crystal & space group & system & theory & result \\
\hline
VBr3 & C2/m & spins ferromagnetic & DFT-r2SCAN & maximum local spin moment 1.908 μB \\
PbCr$_2$MnSe$_6$ & R3, #146 & - & DFT-PBEsol & near-Fermi-level density of states (DOS, window half-width ≈ 0.2 eV) 0.318 states/eV per atom; spin polarization near the Fermi level 78.19 %; maximum local spin moment 3.286 μB \\